Computed values

LaBi$_{26}$MnSe$_{18}$S$_3$ in R3, rhombohedral; r2SCAN+rVV10; volume per atom: 30 A^3/atom